PBEsol run on TaNbP2 [P-6] finished: D_calc = 7.904 g cm⁻³, average nearest-neighbor distance = 2.426 Å, length of lattice vector a = 6.125 Å, lattice constant c = 6.515 Å, average distance from the P site to its 5 nearest neighbors = 2.478 Å
LDA run on BaO6Sr2Zn3 [C2, #5] finished: D_calc = 5.614 g cm⁻³, average nearest-neighbor distance = 2.034 Å, length of lattice vector a = 9.855 Å, b = 5.617 Å, lattice constant c = 6.464 Å, β (conventional cell) = 91.16 deg
PBEsol run on FePd [R-3m, #166], magnetic moments reversed on every other (0001) plane finished: D_calc = 10.21 g cm⁻³, average nearest-neighbor distance = 2.629 Å
PBEsol run on GeO4Zr [P2_1/m, #11] finished: D_calc = 5.542 g cm⁻³, average nearest-neighbor distance = 1.842 Å, length of lattice vector a = 5.488 Å, b = 3.650 Å, lattice constant c = 6.936 Å, β (conventional cell) = 100.6 deg